DFT results

DFT-r2SCAN predicts that Ni-site P in amorphous Ni₆₀Nb₄₀ (mean of the per-site values) (remark: not checked against measurements; a learned potential made the glass; only 2 sites gave a value; sites were chosen for an easy hop of the host's atom) has a barrier to hop into a neighbouring Ni vacancy of 0.25 eV.